First-principles data

With LAK on r2SCAN geometries, we obtain for a Zn atom (bonded to 5 O; 2.47 Å from the defect) at interstitial H (charge -1; as a hydroxyl; nearest metals Zn at 2.5 Å, Zn at 2.5 Å, Ga at 2.7 Å, In at 2.9 Å and Ga at 3.0 Å) in amorphous InGaZnO4 (remark: such values missed their lab check; a learned potential made the glass; it may ionize in a larger cell; metals trap two of the electrons, and in HSE06 such forms are almost never as stable as charge +1) an electric quadrupole interaction constant C_Q(⁶⁷Zn) of -30.9 MHz.